1. monoclinic ordered Ge0.25Si0.75O2 (P2/m, #10): DFT-PBEsol a 4.261 Å, b-axis lattice constant 2.744 Å, unit-cell edge length c 8.546 Å, theoretical density 4.734 g/cm³, mean NN distance 1.798 Å, interaxial angle β in the conventional cell 90.20 degrees